Q: What does HSE12 give for Ba5In (P4/mmm) (biaxial ε∥ = +1.2%, (100) plane)?
A: The wavenumber of the lowest-lying optical phonon at the Brillouin zone centre (negative if imaginary) is 20.41 cm⁻¹.

Task: estimate the DFT-r2SCAN result for dimanganese arsenide (P4/nmm) (+2% uniaxial deformation along [100]) (remark: without LO-TO splitting).
Answer: maximum zone-center phonon frequency (no LO-TO splitting) 263 cm⁻¹